## amorphous Al2O3 with 7.2 OH per nm², bis(ethylcyclopentadienyl)ruthenium adsorbed on a full inhibitor layer of (dimethylamino)trimethylsilane (bound by SiMe3(NMe2) + H* → SiC3H9* + C2H7N; 2.7 per nm²), 1.11 nm² cell, gas at 10 Pa
transition-state theory on ωB97M-V//r2SCAN+rVV10 results
remark: not checked against measurements; one patch of a glass that a learned potential made; the slab has a lower form; with estimated vibrations
log10 of the equilibrium fractional coverage by the intact molecule, ignoring reactions (250 °C): -6.7